First-principles data

TaRu3 in Pm-3m
functional: LAK
density of states within about 0.4 eV of the Fermi energy: 1.034 states/eV per atom

WNbS3Te in P3m1, As replacing S (As(S)) (site 3 of 3), 16.7% As
functional: GGA-PBE
remark: doubtful
density of states within about 0.4 eV of the Fermi energy: 0.658 states/eV per atom

FeCoB2 in I-4m2
functional: PW91
density of states within about 0.4 eV of the Fermi energy: 0.621 states/eV per atom
spin polarisation near the Fermi level: -35.89 %
largest single-site spin moment (m_max): 1.425 μ_B

Hf2Nb3WN6 in P3m1, Ta replacing Nb (Ta(Nb)) (site 1 of 3), 8.33% Ta
functional: GGA-PBE
density of states within about 0.4 eV of the Fermi energy: 0.320 states/eV per atom

Laves phase CsBi2 in Fd-3m, Cd substituting for Bi, 1 in 16
functional: r²SCAN
remark: doubtful
density of states within about 0.4 eV of the Fermi energy: 0.354 states/eV per atom

HfTiVN3 in P3m1
functional: WC
density of states within about 0.4 eV of the Fermi energy: 0.510 states/eV per atom

VTaNbC3 in P3m1, Ti replacing Nb (Ti(Nb)), 1 in 4
functional: r²SCAN
remark: doubtful: the cells may differ in a second way, such as a distortion that only some of them made, so their differences needn't come from the stated change
density of states within about 0.4 eV of the Fermi energy: 0.359 states/eV per atom

HfZrTi2Si4 in P-1, Ge replacing Si (Ge(Si)) (next to 1 Hf, 2 Si, 4 Ti and 2 Zr), 1 in 16
functional: r²SCAN
density of states within about 0.4 eV of the Fermi energy: 0.337 states/eV per atom

TiMo3N4 in P63/mmc
functional: RPBE
density of states within about 0.4 eV of the Fermi energy: 0.458 states/eV per atom

Be2YNbSi2 in P-3m1
functional: GGA-PBE
density of states within about 0.4 eV of the Fermi energy: 0.249 states/eV per atom

Hf2Ti2NbN5 in R3m
functional: r²SCAN
density of states within about 0.4 eV of the Fermi energy: 0.388 states/eV per atom

Au3Cu3Sn2 in Amm2
functional: LDA (VWN)
density of states within about 0.4 eV of the Fermi energy: 0.280 states/eV per atom

Fe3WCo2Ni2 in Cmm2
functional: LDA
density of states within about 0.4 eV of the Fermi energy: 1.173 states/eV per atom
spin polarisation near the Fermi level: -1.01 %
largest single-site spin moment (m_max): 1.979 μ_B

TiMoS2Se2 in P3m1, P replacing Se (P(Se)) (next to 3 Ti), 1 in 8
functional: r2SCAN+D3(BJ)
density of states within about 0.4 eV of the Fermi energy: 0.197 states/eV per atom

WC-type vanadium nitride in P-6m2
functional: GGA-PBE
density of states within about 0.4 eV of the Fermi energy: 0.209 states/eV per atom

Ag2Cu3NiSn2 in Amm2, Bi replacing Sn (Bi(Sn)) (site 1 of 2), 25% Bi
functional: r²SCAN
density of states within about 0.4 eV of the Fermi energy: 0.363 states/eV per atom

LiAg in P3m1, neutral vacancy on the Ag sublattice (V(Ag)) (site 1 of 2), 36-atom cell
functional: BLYP
density of states within about 0.4 eV of the Fermi energy: 0.341 states/eV per atom

VZr in Pm-3m
functional: GGA-PBEsol
density of states within about 0.4 eV of the Fermi energy: 1.307 states/eV per atom
largest single-site spin moment (m_max): 1.835 μ_B

LaPdCu4 in R3m, neutral vacancy on the Pd sublattice (V(Pd)), 24-atom cell
functional: GGA-PBEsol
remark: doubtful
density of states within about 0.4 eV of the Fermi energy: 0.458 states/eV per atom

Mg2Sc in P63/mmc, neutral Ar interstitial, 24-atom cell
functional: r²SCAN
density of states within about 0.4 eV of the Fermi energy: 0.861 states/eV per atom

Hf4ZrN5 in Immm, O substituting for N (site 3 of 3), 10% O
functional: r²SCAN
density of states within about 0.4 eV of the Fermi energy: 0.302 states/eV per atom

Hf2CoCu in P4/mmm
functional: GGA-PBE
density of states within about 0.4 eV of the Fermi energy: 0.872 states/eV per atom

IrPtSi2 in P21/m, Sb replacing Si (Sb(Si)) (6-fold site), 1 in 16
functional: GGA-PBEsol
density of states within about 0.4 eV of the Fermi energy: 0.173 states/eV per atom

TiWSi4 in F222, Hf replacing Ti (Hf(Ti)), 1 in 6
functional: GGA-PBE
density of states within about 0.4 eV of the Fermi energy: 0.337 states/eV per atom